| Compound | Case | Method | Remark | Result |
|---|---|---|---|---|
| amorphous InGaZnO4 quenched at 270 K/ps | In atom (with a share of the trapped electrons; neighbours O at 2.07, 2.19, 2.19, 2.23 and 2.41 Å; nearest metal In at 2.84 Å; 3.82 Å from the defect) at an O vacancy holding one H (charge -1; as H on metal; the missing O was bonded to 2 In and 1 Zn; nearest metals In at 1.9 Å, In at 2.0 Å, In at 2.6 Å, Ga at 3.2 Å and Ga at 3.3 Å) | HSE06 on r²SCAN geometries | such values missed their lab check, which had only other elements; a learned potential made the glass; metals trap two of the electrons, and in HSE06 such forms are almost never as stable as charge +1; includes a lasting rearrangement of the glass | quadrupole coupling constant C_Q of ¹¹⁵In -135 MHz; asymmetry parameter of the nuclear quadrupole interaction 0.35 |
| amorphous oxide of In and Ga in the atomic ratio 1:1 | In atom (bonded to 7 O; to 6 O without the defect; 3.77 Å from the defect) at an O vacancy holding one H (charge +1; as H on metal; the missing O was bonded to 3 In and 1 Ga; nearest metals Ga at 1.9 Å, In at 2.2 Å, In at 2.5 Å, In at 2.8 Å and In at 3.2 Å) | r2SCAN | such values missed their lab check, which had only other elements; a learned potential made the glass | quadrupole coupling constant C_Q of ¹¹⁵In -219 MHz; asymmetry parameter of the nuclear quadrupole interaction 0.44 |
| amorphous form of In2O3 | In atom (bonded to 5 O at 2.09 to 2.15 Å), pristine structure from quench run 2 | r²SCAN with semicore states | such values missed their lab check, which had only other elements; a learned potential made the glass | quadrupole coupling constant C_Q of ¹¹⁵In 295 MHz |
| a-InGaZnO (In:Ga:Zn = 4:2:3) | In atom (bonded to 5 O; 3.03 Å from the defect) at interstitial H (charge -1; as a hydroxyl; nearest metals Zn at 2.3 Å, Ga at 2.3 Å, Zn at 2.6 Å, Zn at 2.7 Å and In at 2.7 Å) | r2SCAN | such values missed their lab check, which had only other elements; a learned potential made the glass; metals trap two of the electrons, and in HSE06 such forms are almost never as stable as charge +1 | quadrupole coupling constant C_Q of ¹¹⁵In 177 MHz; asymmetry parameter of the nuclear quadrupole interaction 0.89 |
| amorphous In-Ga-Zn oxide (In:Ga:Zn = 4:1:1) | In atom (bonded to 5 O at 2.06 to 2.25 Å), defect-free, quenched sample 2 | LAK on r²SCAN geometries | such values missed their lab check, which had only other elements; a learned potential made the glass | quadrupole coupling constant C_Q of ¹¹⁵In -80 MHz |
| a-InGaZnO (In:Ga:Zn = 3:1:1) | In atom (bonded to 5 O; 3.49 Å from the defect) at an O vacancy holding one H (charge -1; as H on metal; the missing O was bonded to 2 In and 1 Zn; nearest metals Ga at 1.1 Å, Zn at 1.8 Å, Zn at 2.0 Å, In at 3.3 Å and Zn at 3.4 Å) | r2SCAN | such values missed their lab check, which had only other elements; a learned potential made the glass; it may ionize in a larger cell; metals trap two of the electrons, and in HSE06 such forms are almost never as stable as charge +1 | quadrupole coupling constant C_Q of ¹¹⁵In 142 MHz; asymmetry parameter of the nuclear quadrupole interaction 0.36 |
| a-InGaZnO (In:Ga:Zn = 2:1:1) | In atom (bonded to 6 O; 2.66 Å from the defect) at an O vacancy holding two H (charge +2; as one H on metal and a hydroxyl; the missing O was bonded to 3 In; nearest metals In at 1.9 Å, In at 2.1 Å, In at 2.3 Å, In at 3.1 Å and Ga at 3.3 Å) | LAK on r²SCAN geometries | such values missed their lab check, which had only other elements; a learned potential made the glass | quadrupole coupling constant C_Q of ¹¹⁵In 270 MHz |
| a-InGaZnO (In:Ga:Zn = 1:1:2) | In atom (bonded to 4 O at 2.04 to 2.13 Å), pristine structure from quench run 1 | r2SCAN | such values missed their lab check, which had only other elements; a learned potential made the glass | quadrupole coupling constant C_Q of ¹¹⁵In -268 MHz; asymmetry parameter of the nuclear quadrupole interaction 0.84 |
| a-InGaZnO (In:Ga:Zn = 5:1:6) | In atom (bonded to 6 O at 2.13 to 2.23 Å), pristine structure from quench run 2 | LAK on r²SCAN geometries | such values missed their lab check, which had only other elements; a learned potential made the glass | quadrupole coupling constant C_Q of ¹¹⁵In -99 MHz |
| amorphous oxide of In and Ga in the atomic ratio 1:5 | In atom (bonded to 5 O; 3.74 Å from the defect) at interstitial H (charge -1; as H on metal; nearest metals Ga at 1.6 Å, In at 2.5 Å, Ga at 3.0 Å, Ga at 3.2 Å and Ga at 3.5 Å) | HSE06 on r²SCAN geometries | such values missed their lab check, which had only other elements; a learned potential made the glass; usually not the lowest form at this charge | quadrupole coupling constant C_Q of ¹¹⁵In 373 MHz |
| a-InGaZnO (In:Ga:Zn = 5:1:3) | In atom (bonded to 5 O at 2.06 to 2.30 Å), pristine structure from quench run 1 | r2SCAN | such values missed their lab check, which had only other elements; a learned potential made the glass | quadrupole coupling constant C_Q of ¹¹⁵In -231 MHz; asymmetry parameter of the nuclear quadrupole interaction 0.59 |
| amorphous oxide of In and Zn in the atomic ratio 1:1 | In atom (bonded to 6 O; to 5 O without the defect; 2.95 Å from the defect) at interstitial H (charge -1; as a hydroxyl; nearest metals Zn at 2.5 Å, In at 2.6 Å, In at 2.7 Å, Zn at 2.8 Å and In at 2.8 Å) | LAK on r²SCAN geometries | such values missed their lab check, which had only other elements; a learned potential made the glass; it may ionize in a larger cell; metals trap two of the electrons, and in HSE06 such forms are almost never as stable as charge +1; includes a lasting rearrangement of the glass | quadrupole coupling constant C_Q of ¹¹⁵In -273 MHz |
| a-InGaZnO (In:Ga:Zn = 10:1:1) | In atom (bonded to 5 O; 3.94 Å from the defect) at an O vacancy holding one H (charge -1; as H on metal; the missing O was bonded to 3 In; nearest metals Ga at 1.6 Å, In at 2.1 Å, In at 2.1 Å, In at 2.2 Å and In at 3.9 Å) | r2SCAN | such values missed their lab check, which had only other elements; a learned potential made the glass; it may ionize in a larger cell; metals trap two of the electrons, and in HSE06 such forms are almost never as stable as charge +1 | quadrupole coupling constant C_Q of ¹¹⁵In -155 MHz; asymmetry parameter of the nuclear quadrupole interaction 0.81 |
| amorphous oxide of In and Ga in the atomic ratio 3:1 | In atom (neighbours O at 2.05, 2.15, 2.19, 2.19, 2.35 and 2.64 Å; nearest metal Ga at 3.04 Å; 3.16 Å from the defect) at interstitial H (charge +1; as a hydroxyl; nearest metals In at 2.5 Å, In at 2.7 Å, In at 2.7 Å, Ga at 2.8 Å and Ga at 2.9 Å) | LAK on r²SCAN geometries | such values missed their lab check, which had only other elements; a learned potential made the glass; includes a lasting rearrangement of the glass | quadrupole coupling constant C_Q of ¹¹⁵In 326 MHz; asymmetry parameter of the nuclear quadrupole interaction 0.70 |
| amorphous In-Ga-Zn oxide (In:Ga:Zn = 3:1:2) | In atom (bonded to 5 O; 3.75 Å from the defect) at an O vacancy (charge +2; the missing O was bonded to 1 In and 3 Zn; nearest metals Zn at 2.2 Å, In at 2.3 Å, Zn at 2.5 Å, Zn at 2.5 Å and Zn at 3.4 Å) | HSE06 on r²SCAN geometries | such values missed their lab check, which had only other elements; a learned potential made the glass | quadrupole coupling constant C_Q of ¹¹⁵In 246 MHz |
| a-InGaZnO (In:Ga:Zn = 2:1:2) | In atom (with a share of the trapped electrons; neighbours O at 2.10, 2.24, 2.32, 2.39 and 2.43 Å; nearest metal In at 2.83 Å; 2.41 Å from the defect) at interstitial H (charge -1; as a hydroxyl; nearest metals Ga at 2.3 Å, In at 2.4 Å, In at 2.6 Å, Zn at 2.7 Å and In at 2.9 Å) | HSE06 on r²SCAN geometries | such values missed their lab check, which had only other elements; a learned potential made the glass; metals trap two of the electrons, and in HSE06 such forms are almost never as stable as charge +1 | quadrupole coupling constant C_Q of ¹¹⁵In -313 MHz; asymmetry parameter of the nuclear quadrupole interaction 0.27 |
| amorphous In-Zn oxide (In:Zn = 5:1) | In atom (bonded to 5 O and 1 H; to 5 O without the defect; 1.92 Å from the defect) at interstitial H (charge -1; as H on metal; nearest metals In at 1.9 Å, In at 1.9 Å, In at 2.1 Å, In at 3.0 Å and In at 3.2 Å) | HSE06 on r²SCAN geometries | such values missed their lab check, which had only other elements; a learned potential made the glass; usually not the lowest form at this charge | quadrupole coupling constant C_Q of ¹¹⁵In -109 MHz |
| a-InGaZnO (In:Ga:Zn = 1:3:2) | In atom (neighbours O at 2.01, 2.12, 2.17 and 2.59 Å; H at 1.69 Å; nearest metal Ga at 3.07 Å; 1.7 Å from the defect) at an O vacancy holding two H (charge 0; as two H on metals; the missing O was bonded to 2 In and 1 Ga; nearest metals In at 1.8 Å, Ga at 1.8 Å, In at 2.3 Å, Ga at 3.1 Å and Ga at 3.2 Å) | HSE06 on r²SCAN geometries | such values missed their lab check, which had only other elements; a learned potential made the glass | quadrupole coupling constant C_Q of ¹¹⁵In -498 MHz; asymmetry parameter of the nuclear quadrupole interaction 0.20 |